Simulation summary

trigonal Ta<sub>2</sub>W<sub>2</sub>MoN<sub>5</sub> (space group No. 156) by HSE06 => volume per atom 10 Å³ per atom